Simulation summary

Mg-Pt-Au compound MgPtAu2 [I-4m2, no. 119] | r²SCAN | absorption cross section per unit volume of a small sphere in water from 400 to 700 nm: 20 μm²/μm³ | absorption cross section per unit volume of a small sphere in water from 700 to 1350 nm: 4.5 μm²/μm³